First-principles data

compound	space group	case	functional	remark	²⁹Si a_iso [MHz]	b(²⁹Si) (A∥ = a + 2b) [MHz]
4H-SiC	P63mc	S on C's site next to interstitial F, 4H polytype, charge 0, spin 1/2, on the hexagonal site of C, about Cs symmetry, nucleus: Si with 4 C at 1.88 to 1.92 Å, 5.79 Å from the atom with the most spin	DD-PBE0 on HSE06 geometries	probably depends on the cell's size; a mean over unlike nuclei or directions; rough, as it's sensitive to the k-mesh; the isotropic part lacks core polarization	-25.5	-0.66
c-Si	-	complex formed by a Se substitutional and the O interstitial, charge +1, spin 1/2, about Cs symmetry, nucleus: Si with 1 O at 1.60 Å, 2 Si at 2.32 Å and 1 Se at 2.44 Å, 4.09 Å from the atom with the most spin	DD-PBE0 on HSE06 geometries	probably depends on the cell's size; the isotropic part lacks core polarization	-13.4	-5.80